Simulation summary

| Formula | Symmetry | Theory | Formation energy per atom [eV per atom] |
|---|---|---|---|
| PdSnSe3 | C2/m | r2SCAN+rVV10 | -0.37 |
| InGaNSb | P3m1 | SevenNet-l3i5 (machine-learned potential) | 0.12 |